Simulation summary

GaCl adsorbed on bare Cu(111) (coverage 1.14 per nm², intact) was studied in vdW-DF2, where its shortest adsorbate–surface Ga–Cu distance equals 2.53 Å.